Computed values

DFT (r2SCAN) run on Si-doped BP (F-43m, 6.25% of P sites substituted, 2.7×10²¹ cm⁻³), neutral dopants in a periodic supercell, undoped r2SCAN lattice parameters (remark: the same calculation in HSE06 missed its lab check) finished: rigid-band optical mass change on switching on spin-orbit coupling (undoped host at the same hole concentration) = 1 %
DFT (r2SCAN) run on F-43m GaP containing 7.7×10²⁰ cm⁻³ of Be_Ga defects (3.12% of Ga sites), neutral dopants in a periodic supercell, undoped r2SCAN lattice parameters (remark: the same calculation in HSE06 missed its lab check) finished: rigid-band optical mass change on switching on spin-orbit coupling (undoped host at the same hole concentration) = 5 %
DFT (r2SCAN) run on diamond (Fd-3m) with As on 0.781% of the C sites (1.4×10²¹ cm⁻³), periodic array of neutral dopants, at the undoped r2SCAN lattice (remark: the same calculation in HSE06 missed its lab check) finished: relative change in optical effective mass due to spin-orbit coupling for the undoped host with rigid bands at the same electron density = 0.0 %